DFT results

crystal, symmetry, system, functional, calculated Eg [eV], measured
diamond cubic Si, Fd-3m, "(111) surface, 9.5 Å film, hydrogen-capped", HSE06@PBE, 1.75, "bulk Si (crystalline, Fd-3m): band gap = 1.1 eV"
Ga3Al2P5(010), Cm, t_film = 7.7 Å, HSE06@PBE, 2.03, -
HfWTe8, P422, -, PBE, 0.00, -
GaAlN2(100), P-4m2, t_film = 11.0 Å, PBE0@PBE, 4.04, -
AgCuAu2Sn2, Cmcm, -, LDA, 0.00, -
Zr4CN, Cmmm, "(010) surface, 15.3 Å film", PW91, 0.00, -
ScHfZr2N, Cmc21, -, PBE, 0.00, -
α-Li2O(111), -, t_film = 10.7 Å, GLLB-SC, 7.74, bulk Li2O (Fm-3m): band gap = 8.0 eV (single crystal)